Crystal & Symmetry & Case & Method & Remark & Result \\
\hline
CuAl2 & I4/mcm & S at a vacancy of Al near Al on Cu's site & r²SCAN + defect scattering theory & not checked against measurements & residual resistivity in the dilute limit (averaged over directions) 13.5 μΩ cm per at.%; residual resistivity in the dilute limit (along a) 13.9 μΩ cm per at.%; residual resistivity in the dilute limit (along c) 12.7 μΩ cm per at.% \\
Al$_6$Re & #63 & rearranged defect that replaces one Al with Cl & RPBE + defect scattering theory & not checked against measurements; only the initial slope, as a whole at.% may add far less; less reliable, as a host atom has left its site & residual resistivity in the dilute limit (averaged over directions) 68.5 μΩ cm per at.% \\
Ru & #194 & oxygen displaced off-center from the ruthenium lattice site & r²SCAN + defect scattering theory & - & residual resistivity in the dilute limit (along a) 8.98 μΩ cm per at.% \\
YSi & Cmcm & interstitial C next to a vacancy of Y, in a hole beside the vacant site & RPBE + defect scattering theory & not checked against measurements; probably only metastable against splitting into two defects & residual resistivity in the dilute limit (averaged over directions) 93.9 μΩ cm per at.% \\
Ni5Al3 & Cmmm & interstitial N next to a vacancy of Ni, vacancy on the 2a Ni site, with the a axis shorter than b & r²SCAN + defect scattering theory & not checked against measurements & residual resistivity in the dilute limit (averaged over directions) 38.4 μΩ cm per at.%; residual resistivity in the dilute limit (along a) 28.4 μΩ cm per at.%; residual resistivity in the dilute limit (along b) 50.6 μΩ cm per at.%; residual resistivity in the dilute limit (along c) 36.2 μΩ cm per at.% \\
AuAl & #11 & O at a vacancy of Au near Au on Al's site, replacing one 2e Al atom whose nearest neighbor is Au at 2.59 Å, cell with β = 92° & PBEsol + defect scattering theory & not checked against measurements & residual resistivity in the dilute limit (averaged over directions) 24.0 μΩ cm per at.% \\
TiSi2 & Cmcm & interstitial N next to a vacancy of Ti & PBEsol + defect scattering theory & not checked against measurements & residual resistivity in the dilute limit (averaged over directions) 78.1 μΩ cm per at.% \\
Al$_3$Li & #221 & Cl at a vacancy of Al near Al on Li's site & RPBE + defect scattering theory & not checked against measurements & residual resistivity in the dilute limit 13.2 μΩ cm per at.% \\